DFT results

cubic Y2O3 (Ia-3), Al on Y's site, on the Y site with 6 O neighbours at a mean 2.28 Å, net spin 1 μB at charge +1 and 0 μB at charge 0 by r²SCAN + one-dimensional multiphonon theory with HSE06 coupling (remark: the host also self-traps holes; from an extrapolated curve; such values missed their lab check badly, and real capture can be far faster) => hole trapping cross-section at room temperature, direct multiphonon mechanism, trap charge 0 before capture 1.6e-16 cm²
5-atom bismuth cluster on the (111) surface of platinum, minimum-energy configuration found, non-reacted with the surface by DFT (PBEsol) (remark: the same calculation in r2SCAN+rVV10 missed its lab check; a larger cell may hold a lower, longer shape) => Eb = [n E_adatom/slab − E_cluster/slab − (n − 1) E_slab]/n -0.42 eV, energy cost of splitting off one atom as an isolated adatom -0.79 eV, cluster binding energy per atom with respect to atoms in vacuum (> 0 if bound) 4.37 eV, energy cost of dividing into two surface-bound clusters with 3 and 2 atoms -0.78 eV
bare GaAs(001)-β2(2×4), reaction Sb(CH3)3(g) → Sb(CH3)2* + CH3* (dissociative adsorption) at the two atoms of one dimer (bare As and bare As), upper dimer, 2.55 nm² supercell by RPBE//r²SCAN+rVV10 (remark: r2SCAN+rVV10 missed its lab check on barriers; a higher saddle may lie on the way; the adsorbed state is at another site) => activation energy with respect to the adsorbed reactant 2.86 eV
otherwise clean GaSb(110) surface, reaction SiH3* → SiH2* + H* (decomposition of an adsorbed fragment; the group's H moves to a surface Ga atom that is two bonds from its site, and its Si atom bonds to a surface Sb atom that is bonded to its site) at two bonded surface atoms (Ga-SiH3 and Sb-H), 1.58 nm² surface cell by HSE06-D3(BJ)//r²SCAN+rVV10 (remark: r2SCAN+rVV10 missed its lab check on barriers) => forward activation energy 1.36 eV, reverse barrier 0.62 eV
CCHCHCHCC adsorbed on Rh(100) by rev-vdW-DF2 (remark: this method missed its lab check) => formation energy relative to CH₄(g) and H₂(g) 5.60 eV
clean Al(111), Cl atom (in Cl3Si; bonded to Si; one of 3 alike) of the adsorbed product of the step SiCl4 → SiCl3* + Cl*, at a coverage of 0.91/nm² by r²SCAN ΔSCF on r²SCAN+rVV10 geometries (remark: not checked against measurements; the product may have lower forms) => Cl 2p3/2 BE shift (after adding the work function of the surface without adsorbates, reference: Cl attached to Si in SiCl₄ vapor) -3.39 eV, Cl 2p3/2 BE shift, initial-state part (adsorbate-free surface WF added, reference: Cl bonded to Si in gas-phase SiCl₄) -1.10 eV, electronic relaxation part of the work-function-corrected chlorine 2p3/2 XPS shift vs. Cl attached to Si in SiCl₄ vapour (Φ of the adsorbate-free surface added) -2.29 eV
2H-MoTe₂, Ba atom occupying a Mo lattice site (BaMo) by r²SCAN+rVV10 with HSE06 band edges (remark: a charge may not be stable) => charge-state transition level (+1/0) referenced to the VBM 0.11 eV, charge-state transition level (+1/0) under the CBM 1.08 eV
SiH₄ on CoSi₂(111) with Si termination and an Cl precoverage of 9.9 per nm², surface cell area 1.12 nm² by rev-vdW-DF2 (remark: this method missed its lab check on clean surfaces; the surface itself rearranges; the layer has a lower arrangement that the search missed; may include a further rebuilding of the surface) => adsorption energy E_ads (negative = bound) -0.18 eV, change in adsorption energy relative to the clean surface (positive = weaker binding) 0.03 eV